First-principles data

Calculations on P-43n Ag3PO4(110) on Fd-3m ZnAl2O4(110) with r2SCAN+rVV10 yield a separation work of 1.71 J m-2, a closest atomic contact across the interface of 1.84 Å and an interfacial dipole shift of -1.42 eV.